Crystal; Symmetry; Theory; Result
tetragonal intermetallic Ta3Ir4Al; #123; MACE-MPA-0 (machine-learned potential); "second-order elastic constant C44 113.5 GPa; νH 0.318; longitudinal sound velocity vl (polycrystalline) 4.926 km/s; polycrystalline shear wave velocity 2.544 km/s; elastic Debye temperature θD 340.0 K"
trigonal Mg2Zr4CN; #164; PET-OMAD-S (machine-learned potential); "second-order elastic constant C44 35.10 GPa; νH 0.259; longitudinal sound velocity vl (polycrystalline) 5.383 km/s; polycrystalline shear wave velocity 3.071 km/s; elastic Debye temperature θD 388.0 K"
Ru2NiGa2; I4mm; MACE-MPA-0 (machine-learned potential); "second-order elastic constant C44 96.65 GPa; νH 0.341; longitudinal sound velocity vl (polycrystalline) 5.346 km/s; polycrystalline shear wave velocity 2.628 km/s; elastic Debye temperature θD 371.0 K"
rhombohedral MnCoF6 (manganese cobalt fluoride); #148; CHGNet 0.3.0 (machine-learned potential); "second-order elastic constant C44 37.19 GPa; νH 0.191; longitudinal sound velocity vl (polycrystalline) 3.929 km/s; polycrystalline shear wave velocity 2.428 km/s; elastic Debye temperature θD 342.8 K"
Ti4AlN4; I4/m; PET-OMat-S (machine-learned potential); "second-order elastic constant C44 137.6 GPa; νH 0.246; longitudinal sound velocity vl (polycrystalline) 8.939 km/s; polycrystalline shear wave velocity 5.185 km/s; elastic Debye temperature θD 783.2 K"
rhombohedral CaPuO4 (calcium plutonium oxide); #166; PBEsol; "second-order elastic constant C44 85.78 GPa; νH 0.353; longitudinal sound velocity vl (polycrystalline) 5.170 km/s; polycrystalline shear wave velocity 2.462 km/s; elastic Debye temperature θD 357.6 K"
Ba2PrRuO6; P4/mmm; MACE-MPA-0 (machine-learned potential); "second-order elastic constant C44 45.46 GPa; νH 0.282; longitudinal sound velocity vl (polycrystalline) 5.571 km/s; polycrystalline shear wave velocity 3.067 km/s; elastic Debye temperature θD 400.9 K"
tetragonal intermetallic Ru4CoPtAl6; #123; PET-OMat-S (machine-learned potential); "second-order elastic constant C44 108.2 GPa; νH 0.283; longitudinal sound velocity vl (polycrystalline) 6.099 km/s; polycrystalline shear wave velocity 3.355 km/s; elastic Debye temperature θD 468.3 K"
tetragonal intermetallic W2CoPd4Cu; #123; SevenNet-0 (machine-learned potential); "second-order elastic constant C44 74.85 GPa; νH 0.365"
tetragonal TiNb2C2 (titanium niobium carbide); #127; PET-OMat-S (machine-learned potential); "second-order elastic constant C44 127.4 GPa; νH 0.267; longitudinal sound velocity vl (polycrystalline) 7.510 km/s; polycrystalline shear wave velocity 4.236 km/s; elastic Debye temperature θD 616.7 K"
tetragonal Li5HCl4; #139; PET-MAD-S 1.6 (machine-learned potential); "second-order elastic constant C44 25.12 GPa; νH 0.217; longitudinal sound velocity vl (polycrystalline) 5.766 km/s; polycrystalline shear wave velocity 3.468 km/s; elastic Debye temperature θD 456.1 K"
tetragonal intermetallic Hf4Ru5Zn; #123; PET-MAD-S 1.6 (machine-learned potential); "second-order elastic constant C44 70.33 GPa; νH 0.264; longitudinal sound velocity vl (polycrystalline) 4.646 km/s; polycrystalline shear wave velocity 2.630 km/s; elastic Debye temperature θD 343.9 K"
cubic Co3CuO (cobalt copper oxide); #221; PBEsol; "second-order elastic constant C44 73.39 GPa; maximum site-projected spin moment 1.276 μ_B; νH 0.315; longitudinal sound velocity vl (polycrystalline) 6.335 km/s; polycrystalline shear wave velocity 3.294 km/s; elastic Debye temperature θD 505.8 K"
tetragonal intermetallic AuCu2Al; #123; MACE-MPA-0 (machine-learned potential); "second-order elastic constant C44 64.84 GPa; νH 0.351; longitudinal sound velocity vl (polycrystalline) 4.415 km/s; polycrystalline shear wave velocity 2.116 km/s; elastic Debye temperature θD 293.9 K"
tetragonal intermetallic TiAg3; #129; EAM (force field); "second-order elastic constant C44 47.27 GPa; νH 0.364; longitudinal sound velocity vl (polycrystalline) 3.956 km/s; polycrystalline shear wave velocity 1.829 km/s; elastic Debye temperature θD 236.7 K"
UCuP2; P4/nmm; SevenNet-0 (machine-learned potential); "second-order elastic constant C44 42.86 GPa; νH 0.328; longitudinal sound velocity vl (polycrystalline) 4.106 km/s; polycrystalline shear wave velocity 2.077 km/s; elastic Debye temperature θD 272.0 K"